* Sr₅Sb₃ [P6₃/mcm, No. 193]: r2SCAN (remark: the magnetic order is undecided) maximum local magnetic moment 0.06 μB, Js 0.04 T, absolute value of the spin polarization at EF 13 %
* (NO2)8Rh(AsF6)7F6 [P-1]: r2SCAN+rVV10 formation enthalpy -1.64 eV/atom
* Zr₈Ge₇OsO₃₂ [C2, No. 5]: PBE0 volumetric mass density 6.40 g/cc, E_compound − E_competing phases 35 meV/atom
* Lu₅Si₃C [P6₃/mcm, No. 193]: r2SCAN, harmonic min ω_opt(Γ) (r2SCAN, < 0 if imaginary) -44 1/cm, r2SCAN frequency of the highest-lying Γ phonon before the LO-TO correction 613 1/cm, minimum r2SCAN phonon frequency at cell-doubling zone-boundary points (negative if imaginary) -38 1/cm, softest unstable phonon frequency calculated with the r2SCAN functional (negative, or 0 if there is none) -44 1/cm, highest frequency in the r²SCAN phonon dispersion 613 1/cm
* Ga₃BeIr₄ [P4/mmm, No. 123]: r2SCAN bulk modulus 255 GPa
* GaTi₄N₂ [Cmcm, No. 63], dilute Hf dopant: r2SCAN dissolution energy of hafnium -0.90 eV, solution energy of Hf at the solubility limit -0.40 eV, ΔV per Hf atom 4.3 Å³
* half-Heusler YPdSb [F-43m]: r2SCAN volumetric mass density 7.41 g/cc, E_compound − E_competing phases -141 meV/atom, crystal binding energy relative to isolated atoms 4.83 eV/atom
* Sn₁₆Be₁₅CP₃₂ [P4̄, No. 81]: HSE06 calculated band gap 0.00 eV